Computed values

Q: What does r2SCAN+rVV10 give for tricarbonyl(1,3-cyclohexadiene)ruthenium adsorbed on a full inhibitor layer of pyridine (bound by pyridine → pyridine*; 2.5 per nm²), less one molecule per cell, on pristine Ru(0001) (1.57 nm² cell)?
A: The d_min(C_molecule–Ru_surface) is 1.99 angstrom, the h(Ru) of the precursor above the uppermost heavy atom of the unperturbed layer is 0.1 angstrom and the net Bader charge of the adsorbed molecule is -1.57 e.